We ran WC on the potassium lithium chromium hydride K2LiCrH6 [P-3m1] and found that its softest optical mode frequency at q = 0 (negative if unstable) is 73.18 1/cm.
When SiO2 [Ia-3d] is calculated with r2SCAN, the softest optical mode frequency at q = 0 (negative if unstable) is 10.18 1/cm, the mean electronic dielectric constant ε_∞ is 1.970, the static refractive index n(0) averaged over directions is 1.404 and the linear birefringence (e-ray index minus o-ray index) is 0.000. Measurements on SiO2 (amorphous) find an electronic permittivity of 2.15 (high-frequency dielectric constant). Measurements on SiO2 (quartz) find a refractive index of 1.544 (white light). Measurements on SiO2 (quartz, P3121) find a size of the birefringence of 0.009 (amethyst quartz).
When the strontium indium tin germanide Sr3In2SnGe [Imm2] is calculated with PET-OMat-S (machine-learned potential), the softest optical mode frequency at q = 0 (negative if unstable) is 34.34 1/cm.
We ran PBEsol on ordered Mg0.4Cd0.2Zn0.4Se [I-4m2] and found that its softest optical mode frequency at q = 0 (negative if unstable) is 35.63 1/cm.
When intermetallic Ba4Pd [Pm-3m] is calculated with HSE06, the softest optical mode frequency at q = 0 (negative if unstable) is 43.40 1/cm.
When Mg3ZnSTe3 [R3m] is calculated with PET-OMat-S (machine-learned potential), the softest optical mode frequency at q = 0 (negative if unstable) is 30.74 1/cm.
When intermetallic Nb8Tl [I4/mmm] is calculated with PBEsol, the softest optical mode frequency at q = 0 (negative if unstable) is 78.54 1/cm.
When intermetallic TiPt2Al [P4/mmm] (ε_biax = -2% in the (001) plane) is calculated with PBEsol, the softest optical mode frequency at q = 0 (negative if unstable) is 78.89 1/cm.